Simulation summary

the gas-phase reaction H2O + Si(OH)3(Si(OH)3) → SiH(OH)3 + Si(OH)4, second reactant: a molecular model of an oxygen vacancy, which is an Si-Si bond; surface modeled: silica by ωB97X-D3(BJ) => r_H–Si (new bond in product 1) 1.48 Å, MBO(H–Si) for the new bond in the first product 0.96, new Si–O bond length in the second product 1.64 Å, Mayer bond order of the second product's new silicon–oxygen bond 1.25, charge on the silicon centre in the second product by Hirshfeld partitioning 0.57 e
gas-phase reaction Ru(chd)(CO)2 + SiH(OSiH3)3 → RuH(Si(OSiH3)3)(chd)(CO)2, second reactant: a molecular model of a hydride; surface modeled: silica; chd: 1,3-cyclohexadiene by ωB97X-D3(BJ) (remark: the bond is only partly broken in the product) => H–Si distance in the product (broken bond) 1.89 Å, product Mayer bond order for the broken hydrogen–silicon bond 0.33, length of the newly formed Ru–H bond in the product 1.64 Å, Mayer's bond order for the new ruthenium-hydrogen bond in the reaction product 0.57, length of the newly formed Ru–Si bond in the product 2.36 Å, Mayer's bond order for the new ruthenium-silicon bond in the reaction product 0.73
bimolecular gas-phase addition step SiH4 + VOCl3 → V(SiH3)(OH)Cl3 by ωB97X-D3(BJ) (remark: a species has a lower, rearranged form) => H–Si distance in the product (broken bond) 4.34 Å, product Mayer bond order for the broken hydrogen–silicon bond 0.00, length of the newly formed V–Si bond in the product 2.51 Å, Mayer's bond order for the new vanadium-silicon bond in the reaction product 0.73, length of the newly formed H–O bond in the product 0.97 Å, Mayer's bond order for the new hydrogen-oxygen bond in the reaction product 0.93
gas-phase addition TS for MoOCl3 + SiH4 → Mo(SiH3)(OH)Cl3, doublet-state reaction by ωB97X-D3(BJ) => breaking hydrogen–silicon bond distance 2.00 Å, MBO of the breaking H–Si bond 0.26, interatomic distance R(Mo-Si) of the incipient bond 2.64 Å, BO_Mayer(Mo–Si) of the forming bond 0.72, interatomic distance R(H-O) of the incipient bond 1.25 Å, BO_Mayer(H–O) of the forming bond 0.46
gas-phase silylation SiHCl3 + SiHCl3 → Si2Cl6 + H2 by ωB97X-D3(BJ) => H-Si distance (reacting bond in the reactant) 1.47 Å, H-Si Mayer bond order (reacting bond in the reactant) 0.94, Hirshfeld charge on the Si in the reactant 0.35 e